Calculated properties

We ran WC on CdCaSrS3 [No. 15] and found that its hole mass (harmonic mean over directions) is 0.752 m_e.
When PbMgSSe [No. 12] is calculated with optB88-vdW, the hole mass (harmonic mean over directions) is 0.378 m_e.
We ran GGA-PBEsol on AlGaMgSeS2Te [No. 1] (remark: doubtful) and found that its hole mass (harmonic mean over directions) is 0.947 m_e.
We ran GGA-PBEsol on In3P2As [No. 44] (remark: doubtful: the gap is so narrow that the bands may be inverted) and found that its hole mass (harmonic mean over directions) is 0.055 m_e.
When AgNaY2Sr2Se6 [No. 38] is calculated with GGA-PBEsol, the hole mass (harmonic mean over directions) is 0.488 m_e.
When Hg2SiTe4 [No. 121] is calculated with GLLB-SC, the hole mass (harmonic mean over directions) is 0.201 m_e.
We ran r²SCAN on K3SH [Pm-3m] and found that its hole mass (harmonic mean over directions) is 1.349 m_e, its shear modulus (Hill average) is 14.25 GPa, its Young's modulus (Hill average) is 34.45 GPa, its elastic constant C11 is 49.48 GPa and its elastic constant C12 is 4.80 GPa.
We ran r2SCAN+D3(BJ) on KRbCs2Cl2F2 [No. 10] (remark: doubtful) and found that its hole mass (harmonic mean over directions) is 4.581 m_e.